First-principles data

With Stillinger-Weber (force field), we obtain for CdZn3Se3Te (No. 8) (-1.5% uniaxial strain parallel to [001]) a softest optical mode frequency at q = 0 (negative if unstable) of 70.22 cm^-1.

Calculations on CaPtAl2 (No. 160) with PBEsol yield a volume of 21.0 Å3/atom.